r2SCAN run on Zr3CTe3 (P2_1/m) finished: avg. Bader charge (Zr) = 1.69 e, avg. Bader charge (C) = -2.25 e, avg. Bader charge (Te) = -0.94 e
r²SCAN+U run on Cs2KPuBr5 (Cmc2_1) finished: avg. Bader charge (Cs) = 0.85 e, avg. Bader charge (K) = 0.84 e, avg. Bader charge (Pu) = 1.51 e, avg. Bader charge (Br) = -0.81 e
r2SCAN run on La2MgNi3Ge4 (P-4m2) finished: avg. Bader charge (La) = 1.51 e, avg. Bader charge (Mg) = 1.55 e, avg. Bader charge (Ni) = -0.49 e, avg. Bader charge (Ge) = -0.78 e
r²SCAN+rVV10 run on K4BiH (Cmcm) finished: avg. Bader charge (K) = 0.72 e, avg. Bader charge (Bi) = -2.08 e, avg. Bader charge (H) = -0.78 e